Compound; Space group; System; Method; Remark; Result
trigonal Se; P3121; +1.5% uniaxial strain along [1-100]; r2SCAN+D3(BJ); doubtful: it relaxed to a cell whose proportions differ from the given one's by over 8%; "energy relative to the unstrained cell 0.191 meV/atom; uniaxial stress, positive in tension 0.148 GPa"
TaNb3C4; I4/mmm; -; PET-OMat-S (machine-learned potential); -; formation energy -0.55 eV per atom
Ba2SSe; P4/mmm; lattice parameters set to Sr2SSe values; r2SCAN; -; "lowest optical phonon at the zone centre (negative if imaginary) 41.80 cm⁻¹; mean electronic relative permittivity 5.106; long-wavelength refractive index (mean over directions) 2.260; birefringence (extraordinary less ordinary index) -0.003"
α-Ta2C; -; +1.2% shear deformation between [11-20] and [1-100]; MACE-MPA-0 (machine-learned potential); -; "energy relative to the unstrained cell 0.992 meV/atom; shear stress 1.913 GPa"
Mg3Zn3S2Se4; Cm; lattice parameters set to Cd3Zn3S2Se4 values; HSE12s; -; calculated smallest direct gap 2.948 eV
Ba2TaMnO6; Fm-3m; -; WC; not the ground state; magnetic moment 0.40 μB per atom
NbFeP; F-43m; on the lattice of NbFeAs; TASK; -; largest spin moment on one atom 0.000 μB
CrRh2Sn; I4/mmm; +1% [110] uniaxial strain; HSE03; -; calculated band gap 0.00 eV